crystal  space group  system  method  remark  surface energy [J/m²]
hexagonal Zr2CN (20-21)  P6_3/mmc  -  DFT-r2SCAN  -  2.12
orthorhombic sodium gold sulfide (Na3Au5S4)  Ccc2  (100) surface  DFT-r2SCAN  perhaps lowered by a distortion  0.58
tetragonal LaAg8Al4 intermetallic  I4/mmm  (100) surface  DFT-r2SCAN  -  1.09
monoclinic strontium bismuth oxide (Sr3Bi4O9)  Cc  (11-3) surface  DFT-r2SCAN  perhaps lowered by a distortion  0.57
triclinic calcium palladium platinum oxide (Ca6Pd3PtO12)  P-1  (10-1) surface  DFT-r2SCAN  -  0.88
orthorhombic manganese beryllium boride (Mn4BeB3)  Imm2  (114) surface  DFT-r2SCAN  -  2.58
cubic Fe7Ga4Al20 intermetallic  Pm-3  (100) surface, non-spin-polarized  DFT-r2SCAN  -  1.57
tetragonal lithium tin germanide (Li3SnGe2)  I4_1/a  (101) surface  r2SCAN+rVV10  -  0.67
monoclinic SiTe2O8 (31-1)  C2  -  DFT-r2SCAN  may be polar  1.44
CaIn4Pb5  Cmmm  (010) surface  DFT-r2SCAN  -  0.28
orthorhombic rubidium cadmium zinc arsenide (Rb2CdZn4As4)  Cmcm  (111) surface  DFT-r2SCAN  -  0.44
trigonal barium strontium copper arsenide (BaSrCu2As2)  P-3m1  (11-24) surface  DFT-r2SCAN  -  0.75
monoclinic lead copper oxide (PbCu2O2)  C2/c  (021) surface  r2SCAN+U  -  0.61
K2InGaSn4  P21  (201) surface  r2SCAN+rVV10  -  0.60
ZnGaSnAs3  C2221  (310) surface  DFT-r2SCAN  -  0.68
β-SbO2  C2/c  (100) surface  r2SCAN+rVV10  -  0.79
trigonal SrLaFe9Pt3InSb36 (20-21)  P3  non-spin-polarized  DFT-r2SCAN  -  0.89
monoclinic Cs2Bi2V2WO12 (110)  C2/c  -  DFT-r2SCAN  perhaps lowered by a distortion  0.33
monoclinic lithium triniobate (001)  P2_1/c  -  DFT-r2SCAN  -  0.74
monoclinic titanium tin oxide (TiSn5O12)  Pc  (160) surface  DFT-r2SCAN  -  1.32
tetragonal tantalum tungsten antimonide (Ta2WSb)  P4_2/mmc  (211) surface  r2SCAN+rVV10  -  2.31
orthorhombic KBaBiUO7 (110)  Ama2  -  DFT-r2SCAN  perhaps lowered by a distortion  0.71
cubic Co2MnSn intermetallic  Fm-3m  (110) surface  DFT-r2SCAN  -  1.75
ScSbO4  Pnc2  (012) surface  DFT-r2SCAN  -  1.56